## 2H delafossite CuAlO2, Sc atom occupying a Cu lattice site (Sc_Cu), 1-in-8 replacement
mBEEF results
remark: doubtful: it includes the strain energy of another functional's geometry
energy of substitution: -1.01 eV

## cubic perovskite BaNbO3 (Pm-3m), Y atom occupying a Ba lattice site (Y_Ba), 1-in-8 replacement
DFT (PBEsol) results
remark: doubtful
energy of substitution: 1.62 eV

## TiCu2Al (Fm-3m), Ta substituting for Ti, 1 in 8
HSE06 hybrid DFT results
remark: doubtful: it includes the strain energy of another functional's geometry
energy of substitution: 1.09 eV

## SrAgSi (P63/mmc), K atom occupying a Sr lattice site (K_Sr), 1-in-8 replacement
HSE06 hybrid DFT results
energy of substitution: 2.15 eV

## In3NAsSb (Imm2), Al atom occupying an In lattice site (Al_In) (site 1 of 3), 1-in-15 replacement
r²SCAN+SOC results
remark: doubtful: it includes the strain energy of another functional's geometry
energy of substitution: -0.96 eV

## InSiTe3 (P-31m), Be atom occupying a Te lattice site (Be_Te), 1-in-18 replacement
rVV10 results
energy of substitution: 2.26 eV

## Nb5Se4 (I4/m), Bi substituting for Nb (7-fold site), 1 in 15
HSE06 hybrid DFT results
energy of substitution: 4.07 eV

## In5AlAs4Sb2 (P3m1), Sn atom occupying an In lattice site (Sn_In) (site 2 of 5), 1-in-15 replacement
GAM results
remark: doubtful
energy of substitution: 0.44 eV

## Li7TaO6 (R3), As atom occupying a Li lattice site (As_Li) (site 1 of 3), 1-in-14 replacement
DFT (PBEsol) results
energy of substitution: 5.53 eV

## TlSn2Br5 (Fmmm), Sb atom occupying a Sn lattice site (Sb_Sn), 1-in-8 replacement
r²SCAN+rVV10 results
remark: doubtful
energy of substitution: 1.77 eV

## TiTaC2 (P4mm), W substituting for Ta (site 1 of 3), 1 in 12
HSE06 hybrid DFT results
energy of substitution: 1.79 eV

## Y5CuTe4 (I4/m), Au substituting for Cu, 1 in 4
DFT (PBEsol) results
energy of substitution: -1.45 eV

## SnSi2 (P2/m), As substituting for Si (site 2 of 4), 1 in 16
HSE06 hybrid DFT results
remark: doubtful: it includes the strain energy of another functional's geometry
energy of substitution: 0.26 eV

## Pt3Ni2CuAl6 (P2/m), Au atom occupying a Ni lattice site (Au_Ni), 1-in-4 replacement
DFT (PBEsol) results
energy of substitution: 0.72 eV

## C15 ScNi2, Hf atom occupying a Sc lattice site (Hf_Sc), 1-in-8 replacement
r2SCAN meta-GGA results
energy of substitution: 0.10 eV

## HfPdGe (P31m), Bi atom occupying a Ge lattice site (Bi_Ge) (next to 6 Hf and 3 Pd), 1-in-9 replacement
r2SCAN meta-GGA results
energy of substitution: 2.05 eV

## Ni2In3 (P-3m1), Na atom occupying an In lattice site (Na_In) (11-fold site), 1-in-27 replacement
r2SCAN meta-GGA results
energy of substitution: 1.09 eV

## Ga5AlPSb5 (P1), Se atom occupying a Sb lattice site (Se_Sb) (site 5 of 5), 1-in-10 replacement
PET-OMat-S (machine-learned potential) results
energy of substitution: -0.67 eV

## CoPdGe4 (R-3m), Ru substituting for Co, 1 in 4
DFT (PBEsol) results
energy of substitution: 0.27 eV

## La4Ni3Pb4 (R3), Sr atom occupying a La lattice site (Sr_La) (7-fold site), 1-in-12 replacement
PET-MAD-S 1.6 (machine-learned potential) results
energy of substitution: 0.20 eV

## Y2ZrSb3 (I4/mmm), Pb atom occupying a Sb lattice site (Pb_Sb) (next to 2 Y and 4 Zr), 1-in-15 replacement
BEEF-vdW results
energy of substitution: 1.03 eV

## GaAl3P2Sb2 (Cm), Sn substituting for Sb (site 2 of 2), 1 in 12
PET-MAD-S 1.6 (machine-learned potential) results
energy of substitution: 1.27 eV

## Mg2Zn5S7 (R3m), Li atom occupying a Mg lattice site (Li_Mg) (site 2 of 2), 1-in-6 replacement
r2SCAN meta-GGA results
energy of substitution: 2.21 eV

## SrMnSb2 (P4/nmm), Sn atom occupying a Sb lattice site (Sn_Sb) (8-fold site), 1-in-16 replacement
r2SCAN meta-GGA results
remark: not the ground state; doubtful
energy of substitution: 0.55 eV

## AgInTe2 (I-42d), Au substituting for In, 1 in 8
HSE06 hybrid DFT results
remark: doubtful: it includes the strain energy of another functional's geometry
energy of substitution: 2.18 eV

## Hf3SnS8 (P2/m), vanadium atom occupying a Hf lattice site (site 1 of 2), 1-in-6 replacement
r²SCAN+D3(BJ) results
energy of substitution: 2.84 eV

## ScTi2Fe3 (P4/mmm), vanadium atom occupying a Ti lattice site, 1-in-8 replacement
DFT (PBEsol) results
energy of substitution: 0.17 eV

## Hf6VBi2 (P31m), Cd atom occupying a Bi lattice site (Cd_Bi), 1-in-6 replacement
r²SCAN+SOC results
remark: doubtful: it includes the strain energy of another functional's geometry
energy of substitution: 0.72 eV

## Co2AuSn4 (R-3m), Ni atom occupying a Co lattice site (Ni_Co), 1-in-8 replacement
HSE06 hybrid DFT results
remark: doubtful: it includes the strain energy of another functional's geometry
energy of substitution: -1.18 eV

## BaMgB2O5 (C2), Rb substituting for Ba, 1 in 6
optB86b-vdW results
remark: doubtful: it includes the strain energy of another functional's geometry
energy of substitution: 4.85 eV

## In6P5As (Pmm2), Ru atom occupying an In lattice site (Ru_In) (site 4 of 4), 1-in-12 replacement
r2SCAN meta-GGA results
energy of substitution: 1.81 eV

## Mg2SnSiN4 (I-42m), Al atom occupying a Si lattice site (Al_Si), 1-in-5 replacement
r2SCAN meta-GGA results
energy of substitution: 1.81 eV